According to DFT-r2SCAN, Ca2Pt6Si3 (P-62m, no. 189) has a density of states at the Fermi level with spin-orbit coupling of 0.34 per eV per atom and a cohesive energy per atom with spin-orbit coupling (SOC) of 5.36 eV atom⁻¹.